Computed values

electron-induced loss of a singly charged chlorine cation from gas-phase CHClBr₂ leaving neutral CHBr₂ and 2 free electrons by r2SCAN-D4//ωB97X-D3(BJ) => thermochemical reaction threshold ΔE(0 K) 16.05 eV
gas-phase dissociative ionization e⁻ + Ir(C5Me5)(cod) → Ir(C5Me5)⁺ + cod + 2 e⁻, cod: 1,5-cyclooctadiene by ωB97M-V//ωB97X-D3(BJ) (remark: not checked against measurements) => thermochemical reaction threshold ΔE(0 K) 10.86 eV
gas-phase dissociative ionization e⁻ + Nb(NtBu) → Nb + NtBu⁺ (rearranged) + 2 e⁻ by r2SCAN-D4//ωB97X-D3(BJ) (remark: not checked against measurements) => thermochemical reaction threshold ΔE(0 K) 10.98 eV
the gas-phase ion-pair formation e⁻ + GaH2 → GaH⁺ + H⁻ + e⁻ by B2GP-PLYP-D3(BJ)//ωB97X-D3(BJ) (remark: not checked against measurements) => thermochemical reaction threshold ΔE(0 K) 9.48 eV
gas-phase DEA reaction CFBr₂I + e⁻ → CBr₂I⁻ + F by B2GP-PLYP-D3(BJ)//ωB97X-D3(BJ) (remark: not checked against measurements) => thermochemical reaction threshold ΔE(0 K) 1.96 eV
gas-phase dissociative ionization e⁻ + ZnH(NEtMe) → Zn(NEtMe) + H⁺ + 2 e⁻ by ωB97M-V//ωB97X-D3(BJ) (remark: not checked against measurements) => thermochemical reaction threshold ΔE(0 K) 16.99 eV
e + Ir(NH₂)₂ → NH₂ + Ir(NH₂)+ + 2e (dissociative ionization, gas phase) by B2GP-PLYP-D3(BJ)//ωB97X-D3(BJ) (remark: not checked against measurements) => thermochemical reaction threshold ΔE(0 K) 11.75 eV
the gas-phase dissociative ionization e⁻ + SnMe3(CF3) → SnMe3⁺ + CF3 + 2 e⁻ by r2SCAN-D4//ωB97X-D3(BJ) (remark: not checked against measurements) => thermochemical reaction threshold ΔE(0 K) 9.19 eV
electron-induced loss of a singly charged iodine cation from gas-phase HfOI₂ leaving neutral HfOI and 2 free electrons by r2SCAN-D4//ωB97X-D3(BJ) (remark: not checked against measurements; includes a large, rough spin-orbit shift) => thermochemical reaction threshold ΔE(0 K) 13.97 eV
gas-phase dissociative ionization e⁻ + ZrCl3(OEt) → ZrCl3⁺ + OEt + 2 e⁻ by B2GP-PLYP-D3(BJ)//ωB97X-D3(BJ) (remark: not checked against measurements; a structure keeps a stray imaginary mode) => thermochemical reaction threshold ΔE(0 K) 12.96 eV
reaction LaCl₂(NCO)(g) + e⁻ → LaCl₂(g) + NCO⁺(g) + 2e⁻ by r2SCAN-D4//ωB97X-D3(BJ) (remark: not checked against measurements) => thermochemical reaction threshold ΔE(0 K) 16.81 eV
gas-phase DEA pathway of AsH(NH₂) with AsH⁻ as the ionic fragment and NH₂ as the neutral fragment by B2GP-PLYP-D3(BJ)//ωB97X-D3(BJ) (remark: not checked against measurements) => thermochemical reaction threshold ΔE(0 K) 1.74 eV
e + AlCl₃(C₂H₄) → C₂H₄ + AlCl₃+ + 2e (dissociative ionization, gas phase) by CCSD(T)//ωB97X-D3(BJ) (remark: not checked against measurements) => thermochemical reaction threshold ΔE(0 K) 12.04 eV
electron-induced loss of a singly charged hydrogen cation from gas-phase LaHCl₂ leaving neutral LaCl₂ and 2 free electrons by ωB97M-V//ωB97X-D3(BJ) (remark: not checked against measurements) => thermochemical reaction threshold ΔE(0 K) 16.45 eV
electron-induced loss of a singly charged hydrogen cation from gas-phase IrH₂Cl leaving neutral IrHCl and 2 free electrons by B2GP-PLYP-D3(BJ)//ωB97X-D3(BJ) (remark: not checked against measurements) => thermochemical reaction threshold ΔE(0 K) 16.66 eV
electron-induced loss of a singly charged iodine cation from gas-phase FeI(CO)₄ leaving neutral Fe(CO)₄ and 2 free electrons by r2SCAN-D4//ωB97X-D3(BJ) (remark: not checked against measurements; includes a large, rough spin-orbit shift; a ground state's spin is unsure) => thermochemical reaction threshold ΔE(0 K) 12.57 eV